First-principles data

* Co(0001) with adsorbed CCHC: rev-vdW-DF2 net Bader charge on the adsorbate -1.00 e, work function change on adsorption (one adsorbate per 0.85 nm²) -0.19 eV, highest harmonic wavenumber of the adsorbate 3026 cm-1